DFT results

Task: estimate the HSE06 hybrid DFT result for Fe on Ge's site in diamond-cubic Ge (space group Fd-3m) (at the measured lattice, charge -2, spin 2, about D2d symmetry, nucleus: Ge with 4 Ge at 2.44 to 2.46 Å, 3.97 Å from the atom with the most spin, mean of 8 alike) (remark: the isotropic part lacks core polarization).
Answer: smallest-magnitude principal value of the ⁷³Ge hyperfine tensor -3.25 MHz, ⁷³Ge hyperfine principal value A2 (ordered by magnitude) -3.27 MHz and ⁷³Ge A-tensor eigenvalue of largest magnitude -3.83 MHz

Q: What does HSE06 hybrid DFT give for Ga on Si's site next to Ga on Si's site in zinc-blende SiGe (space group F-43m) (an ordered alloy, charge -1, spin 1/2, about C2v symmetry, nucleus: Ge with 2 Si at 2.37 Å and 2 Ga at 2.44 Å, with the most spin) (remark: the cell is far too small for this state; the isotropic part lacks core polarization)?
A: The smallest-magnitude principal value of the ⁷³Ge hyperfine tensor is 9.75 MHz, the ⁷³Ge hyperfine principal value A2 (ordered by magnitude) is 10.1 MHz and the ⁷³Ge A-tensor eigenvalue of largest magnitude is -12.1 MHz.

Task: estimate the HSE06 hybrid DFT result for an arsenic–arsenic defect pair (As_Ge–As_Ge) in rutile GeO2 (charge +1, spin 1/2, about C2v symmetry, nucleus: Ge with 6 O at 1.85 to 1.92 Å, 2.87 Å from the atom with the most spin) (remark: this charge is never the stable one; the isotropic part lacks core polarization).
Answer: smallest-magnitude principal value of the ⁷³Ge hyperfine tensor -22.2 MHz, ⁷³Ge hyperfine principal value A2 (ordered by magnitude) -22.3 MHz and ⁷³Ge A-tensor eigenvalue of largest magnitude -22.4 MHz